Calculated properties

r2SCAN+SOC run on AlRuZr4C2 in No. 187 finished: DOS within ~0.2 eV of EF = 0.594 states/eV per atom
DFT-HSE06 run on Bi2PdBa in No. 63 finished: atomic volume = 30.8 Å³ per atom
rVV10 run on AtCl3 in No. 36 finished: a = 6.519 Å, cell parameter along the b axis = 9.489 Å, c-axis lattice parameter = 7.964 Å, crystallographic density Dx = 4.265 g/cc, average nearest-neighbor distance = 2.587 Å
DFT-r2SCAN run on PdZnAgCu in P4mm finished: DOS within ~0.2 eV of EF = 0.311 states/eV per atom, mean Fermi velocity ⟨vF⟩ = 8.238 10⁵ m/s, polarization-averaged intraband plasma energy = 7.248 eV, bare in-plane plasma frequency ωp,ab = 7.195 eV, unscreened plasma frequency along c = 7.353 eV, ⟨ρλ⟩ (orientational average) = 9.215 10⁻¹⁶ Ω m²
DFT-PBEsol run on CuNiSr2Sb2 in No. 187 finished: calculated band gap = 0.00 eV
BEEF-vdW run on CuWTi in No. 129, (110)-plane biaxial strain: +2.4% finished: DOS within ~0.2 eV of EF = 0.563 states/eV per atom, total energy per atom referenced to zero strain = 15.34 meV/atom, direction-averaged in-plane stress σip (positive for tension) = 6.612 GPa
DFT-r2SCAN run on MoNb3O6 in No. 146 (remark: doubtful: two programs disagree under PBEsol) finished: formation energy per atom = -2.24 eV/atom
DFT-PBEsol run on SiSnO4 in No. 65 finished: calculated minimum direct energy gap = 2.070 eV
DFT-r2SCAN run on magnesium metavanadate in No. 12, (001)-plane biaxial strain: +1.6% (remark: doubtful: this method may have relaxed the cell to another structure than the given one) finished: maximum first-shell bond length around oxygen = 2.301 Å, strain along the (001) plane normal = -1.406 %
DFT-r2SCAN run on alpha′-gallium sesquisulfide in No. 9 finished: lowest zone-center optical phonon frequency (negative if imaginary) = 73.88 1/cm, orientationally averaged electronic relative permittivity εr,∞ = 5.460, long-wavelength refractive index n∞ averaged over polarisation directions = 2.337 [experiment: Ga2S3 (γ, F-43m): electronic permittivity = 5.8 (298 K, infrared reflectivity)]
N12 run on Ba4SeTe3 in No. 65, +1.6% biaxial (001) strain at constant perpendicular cell length finished: orientationally averaged electronic relative permittivity εr,∞ = 5.668, long-wavelength refractive index n∞ averaged over polarisation directions = 2.381
PET-OMAD-S (machine-learned potential) run on ScYO4 in No. 8 (remark: without LO-TO splitting) finished: highest phonon wavenumber at q = 0 (without LO–TO splitting) = 894 1/cm
PBEsol+SOC run on Cd2BaO3 in No. 164 finished: CBM effective mass = 0.23 m_e
v2-sregTM run on rhombohedral Sb in R-3m, +1.5% biaxial strain in the (10-10) plane finished: calculated band gap = 0.00 eV [experiment: unstrained Sb (amorphous): band gap = 0.1 eV]
MACE-MPA-0+D3(BJ) (machine-learned potential) run on strontium thioaluminate in No. 97 finished: isotropic shear modulus μ (Hill approximation) = 27.13 GPa, E_Hill = 67.64 GPa, stiffness matrix element C11 = 64.79 GPa, stiffness matrix element C12 = 32.29 GPa, stiffness matrix element C13 = 24.69 GPa, stiffness matrix element C33 = 115.5 GPa
DFT-PBEsol run on CdZn3S2Se2 in R3m, on the lattice of MgZn3S2Se2 (remark: without LO-TO splitting) finished: highest phonon wavenumber at q = 0 (without LO–TO splitting) = 329 1/cm